Calculated properties

Q: What does r2SCAN+rVV10 give for the reaction benzotriazole → C6H4N3* + H* (by N-H scission, opening one of the surface's Si-O bonds) on a-SiO2 with a surface OH coverage of 4.1 per nm² (surface cell area 1.45 nm²) (remark: this method missed its lab check on barriers; one patch of a glass that a learned potential made; the slab has a lower form)?
A: The activation energy from the adsorbed state is 1.85 eV and the transition-state energy relative to the separated reactants is 0.41 eV.